First-principles data

uncovered Ru(0001) compared with a SiOCH surrogate, methylated amorphous SiO2 carrying 2.8 Si-bound CH3 and 1.4 OH per nm², initial uptake of bis(cyclopentadienyl)ruthenium after the inhibitor butylphosphonic acid (100 Pa; a layer with a one-molecule gap in each cell wherever it stays, which leaves SiOCH with none), partial pressure of the precursor: 10 Pa; transition-state theory on r2SCAN+rVV10 (no better than guessing on published processes) (remark: this method missed its lab check on sticking probabilities; first steps on ideal surfaces, not a film's selectivity; one patch of a glass that a learned potential made; the slab may have a lower form; this approach missed its lab check on selectivity; uptake on Ru(0001) is rough; uptake on SiOCH may be too low); decadic logarithm of the uptake rate ratio r(Ru(0001))/r(SiOCH) at 150 °C 3.7; decadic logarithm of the uptake rate ratio r(Ru(0001))/r(SiOCH) at 250 °C 2.1